Calculated properties

[r2SCAN on r2SCAN+rVV10 geometries] clean Mo(110), surface Mo atom (bonded to 10 Mo, and to 2 C of the adsorbate; 0.1 Å above the adsorbate-free surface's top heavy atom; one of 3 alike) beside the adsorbed product of the step RuCp2 → Ru(C5H5)* + C5H5*, coverage 0.89 per nm² (remark: the product may have lower forms): Bader charge of Mo (ground state) = 0.18 e, Bader charge of Mo (with the core hole, counting its charge) = -0.26 e, range of the initial-state Mo 3d5/2 shifts over the like atoms (highest less lowest) = 0.21 eV
[LDA] charge-compensated Gd/Ti co-doped polar orthorhombic HfO2 (Pca2_1) with Gd on 12.5% and Ti on 6.25% of cation sites and vacancies on 3.12% of O sites, stress-free, one quasi-random Hf26Gd4Ti2O62 cell, single domain, axis 1 the long one and 3 along the polarization as counted from fluorite (remark: not checked against measurements; the polar phase is strongly distorted): piezoelectric constant d33 = -1.4 pm/V, piezoelectric constant d31 = -0.2 pm/V, piezoelectric constant d32 = -0.8 pm/V, piezoelectric constant d15 = 1.5 pm/V, piezoelectric constant d24 = 9.6 pm/V, piezoelectric constant d33,f of a clamped film (along c) = -1.75 pm/V
[HSE06 ΔSCF on r2SCAN+rVV10 geometries] bare α-Al2O3 (0001) substrate, N atom (in C2H6N; bonded to 2 C, and to Al of the surface) of reacted SiMe2(NMe2)2 (split into C4H12NSi (on Al and O) and C2H6N (on Al)), coverage 0.73 per nm² (remark: its lab check passed, but had no case like this; other products may be lower): core-level N 1s binding energy (from the vacuum level of the adsorbate-free surface, calibrated to one measured line) = 402.01 eV
[DD-PBE0] Cl on O's site in amorphous In-Ga-Zn oxide (In:Ga:Zn = 2:1:1), at an O site originally bonded to Ga at 1.83 Å, Ga at 1.84 Å, Zn at 2.03 Å (remark: a learned potential made the glass; not checked against measurements; one site in one model): transition level below conduction band (+1/-1) = -0.48 eV
[transition-state theory on rev-vdW-DF2//r2SCAN+rVV10] amorphous SiO2 with 4.1 OH per nm², HfI4 adsorbed on a full inhibitor layer of acetic acid (bound by AcOH + OH* → C2H3O2* + H2O; 3.4 per nm²), 1.45 nm² cell, gas at 10 Pa (remark: not checked against measurements; one patch of a glass that a learned potential made; the slab has a lower form; with estimated vibrations): log10 of the equilibrium fractional coverage by the intact molecule, ignoring reactions (250 °C) = -2.5
[r2SCAN] N on O's site in amorphous InGaZnO4, charge 0, with N bonded to Zn at 1.93 Å, Ga at 1.97 Å, In at 2.13 Å (remark: a learned potential made the glass): Bader charge of that N = -1.11 e
[HSE06 on r2SCAN geometries] amorphous In-Ga-Zn oxide (In:Ga:Zn = 1:3:2), Ga atom (neighbours O at 1.82, 1.87 and 1.88 Å; nearest metal Zn at 2.92 Å; 1.76 Å from the defect) with the most spin in its sphere at an O vacancy (charge +1; the missing O was bonded to 3 In and 1 Ga; nearest metals Ga at 1.8 Å, In at 2.4 Å, In at 2.5 Å, In at 2.6 Å and Zn at 3.0 Å) (remark: a learned potential made the glass; this form is never the stable one in HSE06): net s spin on the atom (in its PAW sphere) = 0.103 electrons, net p spin on the atom (in its PAW sphere) = 0.101 electrons, net d spin on the atom (in its PAW sphere) = 0.005 electrons
[rev-vdW-DF2] PF2O on the (0001) surface of ruthenium: shortest bond from adsorbate O to surface Ru = 2.28 Å, shortest bond from adsorbate P to surface Ru = 2.25 Å, O-P bond length within the adsorbate = 1.58 Å, P-F bond length within the adsorbate = 1.59 Å
[ωB97M-V//ωB97X-D3(BJ)] gaseous GeF2(OH), name: difluoro(hydroxo)germanium (remark: not checked against measurements): vertical ionization energy = 10.54 eV, adiabatic ionization energy = 9.23 eV, vertical electron affinity = 2.45 eV, adiabatic electron affinity = 3.38 eV, anion vertical detachment energy = 4.11 eV
[scalar-relativistic ωB97M-V] isolated system of one neutral lithium atom and one neutral iron atom, lowest electronic state found, relative to the separate atoms (remark: not checked against measurements): interaction energy (0.3 Å apart) = 705.6 eV, interaction energy (0.35 Å apart) = 476.9 eV, interaction energy (0.4 Å apart) = 334.6 eV, interaction energy (0.45 Å apart) = 242.7 eV, interaction energy (0.5 Å apart) = 180.9 eV, interaction energy (0.6 Å apart) = 105.4 eV
[PBEsol] monoclinic (P21/c) Hf0.5Zr0.5O2 with Al on 6.25% of the cation sites and Ta on 6.25% of the cation sites, stress-free, one quasi-random Hf14Zr14Al2Ta2O64 cell (remark: not checked against measurements): theoretical band gap (counting any defect levels) = 3.52 eV
[r2SCAN on r2SCAN+rVV10 geometries] amorphous HfO2 with 6.7 OH per nm², surface Hf atom (bonded to 6 O, and to O of the adsorbate; 3.1 Å below the adsorbate-free surface's top heavy atom) beside the adsorbed product of the step O-HfCl3* + H2O → O-HfCl2(OH)* + HCl (earlier: HfCl4 binds at O-H and loses Cl as HCl), coverage 0.84 per nm² (remark: one small patch, and a learned potential made the glass; the product may have lower forms): Bader charge of Hf (ground state) = 2.69 e, Bader charge of Hf (with the core hole, counting its charge) = 2.83 e
[ωB97M-V//ωB97X-D3(BJ)] gas-phase dissociation AcOEt⁻ (in loosely held pieces) → OAc⁻ + C2H5, parent molecule: ethyl acetate (remark: not checked against measurements; the ion is at best metastable): dissociation energy at 0 K = 0.24 eV
[DD-PBE0 on r2SCAN+rVV10 geometries] anatase TiO2 supercell of 8 formula units with 1 Nd and 1 Ta substituting for Ti, lowest arrangement found, stress-free, space group P1 (remark: not checked against measurements; 4f levels left out): theoretical band gap = 3.78 eV
[HSE06 on r2SCAN+rVV10 geometries] t-phase (P42/nmc) Hf0.5Zr0.5O2 with Gd and Sc dopants on 6.25% and 6.25% of the cation sites and compensating vacancies on 3.12% of the O sublattice, stress-free, one quasi-random Hf14Zr14Gd2Sc2O62 cell (remark: not checked against measurements; 4f levels left out): theoretical band gap (counting any defect levels) = 5.67 eV
[optB88-vdW on rev-vdW-DF2 geometries] β-Si3N4(0001) surface bearing 6.0 OH and 6.0 NH per square nanometer, ordered monolayer of the silanetriol C8H20O3Si (O-H* + R-Si(OH)3 → O-Si(OH)2R* + H2O, R = octyl), 4 molecules per nm², 2 per cell (remark: not checked against measurements; the silanes aren't cross-linked): reaction energy per molecule (from the uncoated surface and the gas, negative if favourable) = -1.31 eV
[B3LYP-D4/C-PCM] first intermediate in the aqueous cleavage of the Si-O bond of Si(OH)-O at a corner of the prism Si6O9, on the edge between its two triangles, whose other corners bear H (a cluster model of SiO2) by HF2⁻, 3 further explicit waters, etchant at 1 mol/L, associative path; at this point: adduct: Si-O distance (bond to the leaving group) = 1.677 Å, Si-F distance (new bond) = 1.718 Å, angle between the new bond and the bond to the leaving group = 90 degrees
[r2SCAN+rVV10] Ru/Co(0001) surface alloy with 0.25 ML Ru in the top layer (remark: the added element's arrangement is assumed): work function = 5.18 eV
[HSE06] V_O defect in amorphous In-Zn oxide, In/Zn = 1/2, mean over 6 sites with 1 In + 3 Zn around the O site (remark: a learned potential made the glass; not checked against measurements; the RPA puts such levels lower in energy; leaves out sites that trap nothing; some of its traps are shallow in r2SCAN, and may ionise in a larger cell): transition level below conduction band (+2/0, after any downhill hop at each charge) = -0.38 eV
[LDA] rutile TiO2 with 1 Y for Ti and 1 interstitial H in 8 formula units, lowest arrangement found, stress-free, space group P1, the ideal rutile cell's axes a ≤ b (remark: not checked against measurements; undoped rutile TiO2 comes out much too soft; includes local shifts around the defects): mean polar displacement of Ti along a = 0.066 Å, mean polar displacement of Ti along b = 0.042 Å, mean polar displacement of Ti along c = 0.010 Å, ionic polarization from formal charges = 14.3 μC/cm²
[PBEsol] tetragonal WSi2(110)/TiN(111) CSL heterointerface (N-terminated TiN) with interstitial O, one solute atom per 0.71 nm², matched at 4:9 surface cells, rotated by 0.2°, TiN strained by 1.2% and 0.4% (remark: not checked against measurements; an idealized interface, with no sites tried inside the TiN): segregation energy from an interstitial site in bulk WSi2 (negative if bound) (most stable site) = -3.91 eV
[scalar-relativistic r2SCAN] isolated system of one neutral titanium atom and one neutral bismuth atom, lowest electronic state found, spin-unrestricted (remark: spin-contaminated, so the true ground state's may differ): net number of unpaired spins (2.2 Å apart) = 1, net number of unpaired spins (2.4 Å apart) = 1
[optB88-vdW//rev-vdW-DF2] reaction 1/2 [RhCl(PF3)2]2(g) + 1/6 B2H6(g) → Rh(s) + 1/3 BCl3(g) + 2 PF3(g) + 1/2 H2(g) (remark: this method missed its lab check, putting depositions too far uphill): electronic reaction energy = 0.64 eV, reaction free energy with each gas at 1 bar (200 °C) = -1.14 eV, reaction free energy with each gas at 1 bar (300 °C) = -1.47 eV, reaction free energy with each gas at 1 bar (400 °C) = -1.79 eV
[B3LYP-D4/C-PCM with 12 explicit outer waters] aqueous [Zr(C3H4O3)(OH)2(H2O)3], pentagonal bipyramidal, singlet, ligand bound by 1 alcohol O and 1 carboxyl O; ligand, in any protonation state: L-lactate: mean bond length from Zr to the ligand's alcohol O = 2.063 Å, mean bond length from Zr to the ligand's carboxyl O = 2.186 Å, mean bond length from Zr to hydroxide = 2.072 Å, mean bond length from Zr to water = 2.319 Å, number of hydrogen bonds donated to the outer waters = 7, number of hydrogen bonds accepted from the outer waters = 7